Crystal	Case	Functional	Remark	Energy of formation from CH4(g), H2O(g) and H2(g) [eV]	Change in adsorption energy relative to the clean surface (positive = weaker binding) [eV]
HCO(ads) on CO-precovered Rh(211) with a CO areal density of 9.4 × 10^14 cm⁻²	in-plane cell area 1.07 nm²	RPBE//rev-vdW-DF2	the same calculation in rev-vdW-DF2 missed its lab check on clean surfaces	2.80	0.91